Calculated properties

Within HSE06 hybrid DFT, triclinic Bi2AlTe2Br5 (#2) is found to have a computed band gap of 1.47 eV. triclinic Li2ZnB2O5 (#1) was studied in r2SCAN meta-GGA, where its computed band gap equals 4.80 eV.